With rev-vdW-DF2, we obtain for solid Li2(diglyme)(hfac)2(H2O) (ordered representation of a disordered molecular crystal, in space group P-1, primitive cell containing 2 formula units) (remark: this method missed its lab check on differences between like compounds; melting and decomposition are ignored; this method overstates metal-organics' vapor pressures, on average over tenfold; a very soft mode may overstate the entropy and pressure; this functional's sublimation energies depend on the pseudopotentials) a log10 VP (Pa, 25 °C) of -8.5, a log10 VP (Pa, 150 °C) of 0.2, a log10 VP (Pa, 200 °C) of 2.4, a log10 VP (Pa, 250 °C) of 4.1 and a sublimation temperature at 1 Torr vapor pressure of 467 K.

Calculations on solid Os(C10H22N2)O2 (C10H22N2 has SMILES CC(C)(C)[N-]CC[N-]C(C)(C)C) (molecular crystal, space group Pbcn, 4 formula units per primitive cell) with PBE0-D4//rev-vdW-DF2 (remark: the same calculation in rev-vdW-DF2 missed its lab check on differences between like compounds; melting and decomposition are ignored; this method overstates metal-organics' vapor pressures, on average over tenfold) yield a log10 VP (Pa, 25 °C) of -1.3, a log10 VP (Pa, 100 °C) of 2.3, a log10 VP (Pa, 150 °C) of 3.9, a log10 VP (Pa, 200 °C) of 5.2 and a sublimation temperature at 1 Torr vapor pressure of 369 K.

With r2SCAN+rVV10//rev-vdW-DF2, we obtain for solid C3H9B3Cl9N3Si3 (SMILES Cl[Si](Cl)(Cl)CB1NB(C[Si](Cl)(Cl)Cl)NB(C[Si](Cl)(Cl)Cl)N1) (molecular crystal, SG R3c, 2 f.u./primitive cell) (remark: the same calculation in rev-vdW-DF2 missed its lab check on differences between like compounds; melting and decomposition are ignored) a log10 VP (Pa, 25 °C) of -7.7, a log10 VP (Pa, 150 °C) of 0.0, a log10 VP (Pa, 200 °C) of 1.9, a log10 VP (Pa, 250 °C) of 3.5 and a sublimation temperature at 1 Torr vapor pressure of 479 K.

Calculations on solid Fe2(C2H4OSe2)(CO)6 (C2H4OSe2 has SMILES [Se-]COC[Se-]) (molecular crystal, space group P21, 2 formula units per primitive cell, an ordered model of a disordered crystal) with r2SCAN+rVV10//rev-vdW-DF2 (remark: the same calculation in rev-vdW-DF2 missed its lab check on differences between like compounds; melting and decomposition are ignored) yield a log10 VP (Pa, 25 °C) of -2.3, a log10 VP (Pa, 75 °C) of 0.5, a log10 VP (Pa, 125 °C) of 2.5 and a sublimation temperature at 1 Torr vapor pressure of 387 K.

With r2SCAN-D4//rev-vdW-DF2, we obtain for solid Rh(C6H8)(C5H4Me) (C6H8 has SMILES C1=CCCC=C1) (molecular solid, P21/c, 4 f.u. per primitive cell, assumed isostructural with the iridium analogue) (remark: the same calculation in rev-vdW-DF2 missed its lab check on differences between like compounds; melting and decomposition are ignored; this method overstates metal-organics' vapor pressures, on average over tenfold) a log10 VP (Pa, 25 °C) of 1.1, a log10 VP (Pa, 75 °C) of 3.3, a log10 VP (Pa, 125 °C) of 4.9 and a sublimation temperature at 1 Torr vapor pressure of 320 K.

Calculations on solid Fe(C9H14P)(C5H5) (C9H14P has SMILES CC(C)(C)[PH+]=C1C=CC=C1) (molecular crystal, P212121, Z = 4 (primitive cell)) with rev-vdW-DF2 (remark: this method missed its lab check on differences between like compounds; melting and decomposition are ignored; this method overstates metal-organics' vapor pressures, on average over tenfold; this functional's sublimation energies depend on the pseudopotentials) yield a log10 VP (Pa, 25 °C) of -1.2, a log10 VP (Pa, 50 °C) of 0.2, a log10 VP (Pa, 100 °C) of 2.4, a log10 VP (Pa, 150 °C) of 4.1 and a sublimation temperature at 1 Torr vapor pressure of 366 K.

Calculations on solid Mn(C3HF4)(CO)5 (C3HF4 has SMILES FC(F)=[C-]C(F)F) (molecular crystal, SG P21/c, 4 f.u./primitive cell) with PBE0-D4//rev-vdW-DF2 (remark: the same calculation in rev-vdW-DF2 missed its lab check on differences between like compounds; melting and decomposition are ignored; this method overstates metal-organics' vapor pressures, on average over tenfold) yield a log10 VP (Pa, -50 °C) of -0.3, a log10 VP (Pa, 0 °C) of 2.9, a log10 VP (Pa, 25 °C) of 4.2, a log10 VP (Pa, 50 °C) of 5.2 and a sublimation temperature at 1 Torr vapor pressure of 259 K.

Calculations on solid Os(C7H10)(C6H6) (C7H10 has SMILES CC1=CCCC=C1) (molecular crystal (space group P212121, 4 formula units/primitive cell), hypothetical packing transplanted from the Ru analogue) with PBE0-D4//rev-vdW-DF2 (remark: the same calculation in rev-vdW-DF2 missed its lab check on differences between like compounds; melting and decomposition are ignored; this method overstates metal-organics' vapor pressures, on average over tenfold) yield a log10 VP (Pa, 25 °C) of 0.7, a log10 VP (Pa, 50 °C) of 1.9, a log10 VP (Pa, 100 °C) of 3.7, a log10 VP (Pa, 150 °C) of 5.2 and a sublimation temperature at 1 Torr vapor pressure of 329 K.

With PBE0-D4//rev-vdW-DF2, we obtain for solid Fe(C11H16N)2 (C11H16N has SMILES c1cc[c-](CN2CCCCC2)c1) (molecular crystal, space group P21/c, 2 formula units per primitive cell) (remark: the same calculation in rev-vdW-DF2 missed its lab check on differences between like compounds; melting and decomposition are ignored; this method overstates metal-organics' vapor pressures, on average over tenfold; a very soft mode may overstate the entropy and pressure) a log10 VP (Pa, 25 °C) of -4.0, a log10 VP (Pa, 175 °C) of 3.3, a log10 VP (Pa, 225 °C) of 4.7, a log10 VP (Pa, 275 °C) of 5.9 and a sublimation temperature at 1 Torr vapor pressure of 415 K.

With PBE0-D4//rev-vdW-DF2, we obtain for solid Fe(C6H4N)(C5H5) (C6H4N has SMILES [N-]=C=C1C=CC=C1) (molecular crystal, P212121, Z = 4 (primitive cell)) (remark: the same calculation in rev-vdW-DF2 missed its lab check on differences between like compounds; melting and decomposition are ignored; this method overstates metal-organics' vapor pressures, on average over tenfold) a log10 VP (Pa, 25 °C) of 0.2, a log10 VP (Pa, 50 °C) of 1.4, a log10 VP (Pa, 100 °C) of 3.3, a log10 VP (Pa, 150 °C) of 4.7 and a sublimation temperature at 1 Torr vapor pressure of 341 K.

With r2SCAN-D4//rev-vdW-DF2, we obtain for Fe(C7H4F6P)2(cr) (molecular crystal, SG C2/c, 2 f.u./primitive cell) (remark: the same calculation in rev-vdW-DF2 missed its lab check on differences between like compounds; melting and decomposition are ignored; this method overstates metal-organics' vapor pressures, on average over tenfold) a log10 VP (Pa, 25 °C) of -0.3, a log10 VP (Pa, 50 °C) of 1.0, a log10 VP (Pa, 100 °C) of 3.2, a log10 VP (Pa, 150 °C) of 4.9 and a sublimation temperature at 1 Torr vapor pressure of 346 K.

Calculations on solid Re(C5HMe4)O3 (C5HMe4 has SMILES Cc1c(C)c(C)[cH-]c1C) (molecular crystal, space group P21/c) with r2SCAN-D4//rev-vdW-DF2 (remark: the same calculation in rev-vdW-DF2 missed its lab check on differences between like compounds; melting and decomposition are ignored; this method overstates metal-organics' vapor pressures, on average over tenfold) yield a log10 VP (Pa, 25 °C) of -3.5, a log10 VP (Pa, 125 °C) of 1.5, a log10 VP (Pa, 175 °C) of 3.1, a log10 VP (Pa, 225 °C) of 4.4 and a sublimation temperature at 1 Torr vapor pressure of 416 K.